Task: estimate the r2SCAN+rVV10 result for the reaction AlCl3(g) → AlCl2* + Cl* (dissociative adsorption; AlCl2 goes to the N atom and Cl to the Al atom) at two top atoms that face each other across a trough (bare Al and bare N) on clean AlN(10-10) surface (computational cell spanning 1.23 nm^2) (remark: charges from the smooth valence density).
Answer: QTAIM charge on the reacting N atom at the transition state -2.38 e and QTAIM charge on the reacting Cl atom at the transition state -0.84 e